[PBEsol ΔSCF on r2SCAN+rVV10 geometries] (-111)-oriented monoclinic HfO2 after surface hydroxylation (2.3 × 10¹⁴ terminal and 2.3 × 10¹⁴ bridging OH groups/cm²), Hf atom (in C4H11HfN2; bonded to 2 N and C, and to 2 O of the surface) of the adsorbed product of the step O-Hf(NMe2)3* → O-Hf(NMe2)(NMeCH2)* + HNMe2 (earlier: Hf(NMe2)4 binds at O-H and loses NMe2 as HNMe2), θ = 0.76 nm⁻² (remark: its lab check passed, but had no case like this; its calibration, in a metal, may not carry over; the product may have lower forms; less sure for a transition metal in a compound): core-level Hf 4f7/2 binding energy (from the vacuum level of the adsorbate-free surface, calibrated to one measured line) = 20.21 eV